DFT results

Task: estimate the HSE06 result for BaNi$_{6}$Cr$_{6}$GeO$_{18}$ in R$\bar{3}$, no. 148.
Answer: HSE06 Young's modulus 254 GPa, G$_{HSE06}$ 102 GPa and bulk modulus (K) 169 GPa